DFT results

Formula & Symmetry & Case & Theory & Remark & Result & expt. \\
\hline
F6 Fe1 Ga1 & P2$_1$/c & - & DFT (r2SCAN) & - & formation energy -2.76 eV/atom & - \\
CsFeGeO4 & I-4 & - & DFT (r2SCAN) & - & magnetic moment 0.00 μB/atom & - \\
Ni$_{4}$TeO$_{8}$ & P$\bar{1}$ & - & r²SCAN+U & the magnetic order is undecided & largest atomic moment 1.69 μB; magnetisation 0.16 T; lead of parallel spins over the best other order -39 meV per magnetic atom & - \\
GdZn & Pm-3m & - & DFT (PBE) & - & density 7.88 g/cm³; cohesive energy 2.75 eV/atom; states at Fermi level 1.05 per eV per atom & density 7.923 g/cm³ (CsCl type, powder, 302 K, X-ray diffraction) \\
In4SbAs3 & Pmm2 & - & DFT (r2SCAN) & - & volume 30.1 Å³/atom & - \\
Li$_{6}$SeS$_{2}$ & P$\bar{6}$2m & - & DFT (PBE) & - & formation energy -1.26 eV/atom & - \\
CaBiF$_{7}$ & P2$_{1}$/m & - & DFT (r2SCAN) & - & computed least direct gap 3.00 eV & - \\
Cs$_{2}$NiAs$_{2}$ & Cmcm & temperature: 600, doping: 20 & r²SCAN's bands with HSE06's correction to the gap (without spin-orbit coupling) & - & computed band gap of the bands used, negative for an overlap 1.58 eV & - \\
Na$_{2}$NiFeO$_{4}$ & I$\bar{4}$ & - & r²SCAN+U & - & volume 13.1 Å³/atom & - \\
MgSO$_{3}$·5H$_{2}$O & P1 & - & r²SCAN+rVV10 & - & magnetic moment 0.00 μB/atom & - \\
alpha-RbN$_{3}$ & I4/mcm & - & hybrid DFT (HSE06) & - & computed least direct gap 5.51 eV; density 2.73 g/cm³; energy above competing phases -43 meV/atom & density 2.79 g/cm³ (tetragonal, 298 K) \\
Na$_{2}$CuSbS$_{4}$ & I$\bar{4}$2m & - & DFT (r2SCAN) & - & density 3.06 g/cm³; energy above competing phases 89 meV/atom & - \\
Rb$_{2}$BaCl$_{4}$ & I$\bar{4}$2d & - & DFT (PBE) & - & density 3.27 g/cm³; energy above competing phases 27 meV/atom; cohesive energy 3.54 eV/atom & - \\
TlAlAs$_{2}$O$_{6}$ & P312 & - & DD-r²SCANH with spin-orbit coupling & - & excess of the least direct gap over the band gap by DD-r2SCANH 0.36 eV & - \\
Ca2BiIrO6 & R-3 & - & DFT (r2SCAN) & - & volume 13.5 Å³/atom & - \\
Nb$_{2}$Mo$_{2}$O$_{11}$ & C2/m & - & hybrid DFT (HSE06) & - & computed band gap 2.00 eV & - \\
AuGaO2 & R-3m & - & hybrid DFT (HSE06) & - & computed band gap 1.06 eV & - \\
CoMnS$_{2}$ & Pmc2$_{1}$ & - & r²SCAN+rVV10 & - & computed least direct gap 0.58 eV & - \\
Ba$_{2}$MnSnO$_{6}$ & R$\bar{3}$m & - & DFT (r2SCAN) & - & largest atomic moment 2.50 μB; magnetisation 0.00 T; lead of parallel spins over the best other order -8 meV per magnetic atom & - \\
SrN & C2/m & - & r²SCAN+rVV10 & - & volume 21.0 Å³/atom & - \\
Tl$_{5}$In$_{3}$Se$_{8}$ & P$\bar{4}$2m & - & r²SCAN+rVV10 & - & magnetic moment 0.00 μB/atom & - \\
Zr$_{3}$N$_{4}$ & P2$_{1}$/m & - & DFT (PBE) & - & formation energy -1.44 eV/atom & - \\
K$_{2}$BeSnTe$_{4}$ & I$\bar{4}$2m & - & r²SCAN+rVV10 & - & volume 31.6 Å³/atom & - \\
ReNCl$_{4}$ & I4 & - & r²SCAN+U+rVV10 & - & magnetic moment 0.00 μB/atom & - \\